WMoO6 (P4mm) was studied in rSCAN (remark: doubtful), where its hole mass (harmonic mean over directions) equals 1.656 m_e.

Experimentally, unstrained SiC (4H, P63mc) has a hole mass of 1 m_e (density-of-states). 4H-carborundum (-1.5% biaxial strain in the (0001) plane) was studied in TASK, where its hole mass (harmonic mean over directions) equals 0.728 m_e.

Within PBEsol, Ga4PAs3 (Pc) is found to have a hole mass (harmonic mean over directions) of 0.107 m_e.

monoclinic SnAg3P7 (#11) (+3% biaxial strain in the (001) plane) was studied in PBEsol, where its hole mass (harmonic mean over directions) equals 0.762 m_e, its energy relative to the unstrained cell equals 16.69 meV/atom and its mean in-plane stress, positive in tension equals 4.358 GPa.